r2SCAN predicts that Ag5Au5Al2 (C2/m) has a mean atomic volume of 17.1 A^3/atom.

r²SCAN+U predicts that CaMg14VO16 (P4/mmm, tetragonal) has a rate of change of the band gap with pressure of 40.3 meV/GPa, a calculated volumetric deformation potential of the energy gap of -6.55 eV, a logarithmic volume derivative of the magnetic moment of 0.08 and a bulk modulus of elasticity of 162 GPa.

r2SCAN gives La4Ag (I4/mmm, tetragonal) a lightness in the CIE L*a*b* color space of 82, a CIE 1976 a* coordinate of 1, a color parameter b* of -3 and a chroma in the CIE L*a*b* colour space of 3.

r2SCAN predicts that SrHBr (P4/nmm, tetragonal) has a bulk modulus K of 36 GPa.

r2SCAN predicts that MnRhPt3 (Cmcm, orthorhombic) has an occupation n_3d per Mn atom of 5.5, a mean energy of the filled manganese 3d states measured from the Fermi level of -2.88 eV, an occupation n_4d per Rh atom of 8.3, a mean energy of the filled rhodium 4d states measured from the Fermi level of -2.62 eV, an occupation n_5d per Pt atom of 9.0 and a mean energy of the filled platinum 5d states measured from the Fermi level of -3.54 eV.

r2SCAN gives V2Pd3Pt (Pmm2) a bulk modulus K of 192 GPa.

r2SCAN gives CrMn5 (Cmmm, orthorhombic) a Cr local moment of -3.15 Bohr magnetons.

r2SCAN gives Ag4ZnPd3O8 (C2/m, monoclinic) a plasma energy ħω_p of 1.94 eV, a root-mean-square Fermi velocity of 2.65 ×10⁵ m/s, a product of resistivity and mean free path of 36.7 ×10⁻¹⁶ Ω m², a smallest principal plasma frequency of 1.62 eV, a largest principal plasma frequency of 2.19 eV and a resistivity scaling figure of merit ρλ for the best axis of 29.2 ×10⁻¹⁶ Ω m².

r2SCAN predicts that ScCr2B6 (Immm, orthorhombic) has a B–B nearest-neighbor distance of 1.71 Å, a shortest Cr–B distance of 2.07 Å and a shortest Sc–B distance of 2.70 Å.

r²SCAN+rVV10 predicts that Sn3Sb2As (I4/mmm) has an interband ε2 at 3 eV of 7.9 and an interband ε2 at 5 eV of 2.3.

r²SCAN+U gives MgCoGe2O6 (P-1, triclinic) a mean atomic volume of 11.0 A^3/atom.

r2SCAN predicts that Ni4S (P-42_1c, tetragonal) has a total magnetic moment per atom of 0.00 μB/atom.

r2SCAN gives Ca5LaAg6 (Cmmm, orthorhombic) a real permittivity ε′ at 633 nm of -1.7 and an ε2 at 633 nm of 11.

r²SCAN+rVV10 predicts that CsRbCaBr4 (I4mm) has an electron effective mass m* of 0.40 m₀.

r²SCAN+U+rVV10 shifted to the HSE06 gap predicts that Mn3PdO8 (R-3m, rhombohedral) has a long-wavelength refractive index of 2.56, a high-frequency dielectric constant of 6.57, a refractive index at a wavelength of 589 nm of 2.73, a double refraction at long wavelengths of 0.554, a birefringence at a wavelength of 589 nm of 0.635 and an Abbe value of 12.

r2SCAN gives Ca6Zn5Si (Cmmm, orthorhombic) (remark: metallic, and in good metals electrons carry most of the heat) a bulk modulus divided by modulus of rigidity of 1.45, a longitudinal speed of sound of 4.69 km/s, a S-wave velocity VS of 2.81 km/s, a mean sound speed of 3.11 km/s, a TD of 321 K and a minimum lattice thermal conductivity of 0.69 W/m-K.

r²SCAN+rVV10 gives TlCu2HfBr8 (P-1) a conduction-band density-of-states effective mass of 4.2 m₀, an effective conduction band density of states (300 K) of 2.2e+20 cm⁻³, a CB1–CB2 separation within the CBM spin channel of 2.05 eV, an effective hole mass of 4.8 m₀, a hole density-of-states effective mass of 3.9 m₀ and a VB effective density of states at 300 K of 2e+20 cm⁻³.

r²SCAN+rVV10 gives SnSb2Te4 (Cmcm) a real permittivity ε′ at 633 nm of -3.4 and an ε2 at 633 nm of 41.

r2SCAN gives Mn2PdCuSb2 (R3m, rhombohedral) a D(EF) with spin-orbit interaction of 0.19 per eV per atom.

r2SCAN gives HfPdGe (P-62m) an unscreened intraband plasma energy of 1.68 eV, a lowest of the three principal unscreened plasma energies of 1.46 eV, a ħω of the lowest plasmon of 17.34 eV, an αs (opaque sample) of 49 %, a visible light transmittance of a 10 nm film of 25 % and a width of the hyperbolic region of 0.00 eV.

r²SCAN+rVV10 gives C13H12N2O3 (P-1, triclinic) an occupation n_2p per C atom of 2.6, a band center ε_2p − E_VBM of occupied C states of -5.15 eV, an occupation n_1s per H atom of 0.7, a band center ε_1s − E_VBM of occupied H states of -5.98 eV, an occupation n_2p per O atom of 4.3 and a band center ε_2p − E_VBM of occupied O states of -4.54 eV.

r²SCAN+U gives Li4NiRuO6 (C2) a mean atoms-in-molecules (AIM) basin volume for Li of 2.9 Å3, a mean atoms-in-molecules (AIM) basin volume for Ni of 7.5 Å3, a mean atoms-in-molecules (AIM) basin volume for Ru of 9.5 Å3 and a mean atoms-in-molecules (AIM) basin volume for O of 12.5 Å3.

r2SCAN predicts that Cu4FeGe2S7 (C2, monoclinic) has a rate of change of the band gap with pressure of -1.6 meV/GPa, a calculated volumetric deformation potential of the energy gap of 0.14 eV, a calculated slope of the minimum direct gap vs. ln(V/V0) of 0.20 eV, a logarithmic volume derivative of the magnetic moment of 0.14 and a bulk modulus of elasticity of 82.6 GPa.

r2SCAN predicts that ScCuB4 (Pbam) has a ρλ figure of merit along the worst transport axis of 33.7 ×10⁻¹⁶ Ω m².